DFT results

crystal & space group & case & method & result \\
\hline
Ga2In2BAs5 & Cm & - & DFT-r2SCAN & unit-cell edge length a 13.24 angstrom; lattice parameter b 3.982 angstrom; unit-cell edge length c 9.839 angstrom \\
Fr3FeF6 & Fm-3m & Zn substituting for Fe, 1 in 4 & DFT-r2SCAN & unit-cell edge length a 9.621 angstrom; average distance from the impurity site to the 6 nearest atoms 2.009 angstrom; change in average atomic volume -0.425 % \\
MoV & Pm-3m & - & DFT-r2SCAN & unit-cell edge length a 3.057 angstrom \\
Zn4Cd2S5Se & Pm & Bi replacing Cd (BiCd) (next to 4 S), 1 of 4 replaced & DFT-r2SCAN & unit-cell edge length a 7.002 angstrom; lattice parameter b 3.913 angstrom; unit-cell edge length c 9.804 angstrom; average distance from the impurity site to the 4 nearest atoms 2.777 angstrom; change in average atomic volume 2.370 % \\
AlTa2C MAX phase & P6_3/mmc & Ni replacing Al (NiAl), 1 of 8 replaced & DFT-r2SCAN & unit-cell edge length a 3.076 angstrom; unit-cell edge length c 13.87 angstrom; average distance from the impurity site to the 12 nearest atoms 2.944 angstrom; change in average atomic volume -0.513 % \\
CoMnO4 & C2/m & Tc replacing Mn (TcMn), 1 of 6 replaced & r²SCAN+D3(BJ) & unit-cell edge length a 10.11 angstrom; lattice parameter b 2.837 angstrom; unit-cell edge length c 4.878 angstrom; average distance from the impurity site to the 6 nearest atoms 1.904 angstrom; change in average atomic volume -0.136 % \\
BiPt2Y2 & P4/mbm & - & DFT-r2SCAN & unit-cell edge length a 7.954 angstrom; unit-cell edge length c 3.597 angstrom; mass density 11.34 g/cc; average nearest-neighbour interatomic distance 2.931 angstrom; shortest interatomic distance 2.811 angstrom \\
Al5Sb3Te3 & Pm & P substituting for Te (2-fold site), 1 in 9 & DFT-r2SCAN & unit-cell edge length a 4.269 angstrom; lattice parameter b 12.85 angstrom; unit-cell edge length c 6.169 angstrom; average distance from the impurity site to the 2 nearest atoms 2.326 angstrom; change in average atomic volume -1.077 % \\
Ga2Rh3La & P6/mmm & Ca replacing La (CaLa), 1 of 6 replaced & DFT-r2SCAN & unit-cell edge length a 5.636 angstrom; unit-cell edge length c 3.800 angstrom; average distance from the impurity site to the 20 nearest atoms 3.381 angstrom; change in average atomic volume -0.371 % \\
ZnCu4Ca2Ge3 & P-4m2 & - & DFT-PBEsol & unit-cell edge length a 4.096 angstrom; unit-cell edge length c 9.993 angstrom \\
ZnRhSc2 & Fm-3m & - & DFT-r2SCAN & unit-cell edge length a 6.536 angstrom \\
TaFeSi & Pnma & Ti substituting for Ta, 1 in 8 & DFT-r2SCAN & unit-cell edge length a 6.136 angstrom; lattice parameter b 3.738 angstrom; unit-cell edge length c 6.873 angstrom; average distance from the impurity site to the 16 nearest atoms 2.871 angstrom; change in average atomic volume -0.187 % \\
Ga7PAs4Sb2 & Imm2 & - & DFT-r2SCAN & unit-cell edge length a 4.080 angstrom; lattice parameter b 4.080 angstrom; unit-cell edge length c 40.41 angstrom \\
rhombohedral BN & - & O replacing N (ON), 1 of 32 replaced & r²SCAN+rVV10 & unit-cell edge length a 2.501 angstrom; unit-cell edge length c 9.628 angstrom; average distance from the impurity site to the 3 nearest atoms 1.492 angstrom; change in average atomic volume -1.323 % \\
W2NbC3 & P-6m2 & - & DFT-r2SCAN & unit-cell edge length a 2.953 angstrom; unit-cell edge length c 8.558 angstrom \\
Sb2Se2Te & R3m & Si replacing Se (SiSe) (6-fold site), 1 of 14 replaced & r²SCAN+D3(BJ) & unit-cell edge length a 4.089 angstrom; unit-cell edge length c 29.54 angstrom; average distance from the impurity site to the 6 nearest atoms 2.816 angstrom; change in average atomic volume -1.239 % \\